Computed values

one Se atom on free-standing monolayer h-BN with a divacancy; r²SCAN+rVV10 (remark: bonds of the sheet break open; only between two bound sites, not for getting free; leaving the opening costs more); zero-point correction to the barrier to pass through the sheet from where it lands 0.00 eV
single H atom on freestanding graphene with one C monovacancy; r²SCAN+rVV10 (remark: only between two bound sites, not for getting free; leaving the opening costs more); zero-point correction to the barrier to pass through the sheet from where it lands -0.02 eV